DFT results

DFT-PBEsol predicts that CaSn2As in P4/mmm has a N(E) within ~0.2 eV of E_F of 0.493 states/eV per atom.
M06-SX predicts that RhIn2 in I4/mcm (remark: doubtful) has a N(E) within ~0.2 eV of E_F of 0.297 states/eV per atom.